Calculated properties

Within r2SCAN, the (010) facet of MgSbF5 (P21/c) is found to have a valence band maximum below the vacuum level of 5.89 eV.

Within r2SCAN, the (110) facet of TiSc2O5 (Cmc21) is found to have a valence band maximum below the vacuum level of 6.41 eV.

Within r2SCAN+rVV10, the (010) facet of Ca3As4 (Fdd2) is found to have a valence band maximum below the vacuum level of 3.78 eV.

The (100) facet of Cd2MgO3 (Cmc21) was studied in r2SCAN, where its valence band maximum below the vacuum level equals 6.01 eV.

The (110) facet of trirutile Ta2NiO6 was studied in r2SCAN+U, where its valence band maximum below the vacuum level equals 7.43 eV.

The (100) surface of pyrite-type OsS2 (Pa-3) was studied in r2SCAN+rVV10, where its valence band maximum below the vacuum level equals 5.12 eV.

Within r2SCAN+rVV10, the (100) facet of diaspore-type ScO2H is found to have a valence band maximum below the vacuum level of 7.21 eV.

Within r2SCAN, the (10-11) surface of Sr3Nb2O8 (R-3m) is found to have a valence band maximum below the vacuum level of 5.20 eV.

The (100) surface of SmSbO4 (P21/c) was studied in r2SCAN (remark: 4f levels left out), where its valence band maximum below the vacuum level equals 5.67 eV.

Within r2SCAN+rVV10, the (100) surface of Hg2BeTe3 (Cmc21) is found to have a valence band maximum below the vacuum level of 5.23 eV.

Within r2SCAN+rVV10, the (11-20) facet of MgRb4Cl6 (R-3c) is found to have a valence band maximum below the vacuum level of 6.15 eV.

The (11-20) facet of BaCs4I6 (R-3c) was studied in r2SCAN+rVV10, where its valence band maximum below the vacuum level equals 5.70 eV.